With r2SCAN, with independent particles, we obtain for ScNbO4 (scandium niobate) (Cmcm) (gap: own, wavelength: 2000, height: 400) a maximum refractive index over all polarization directions at a wavelength of 2000 nm of 2.40.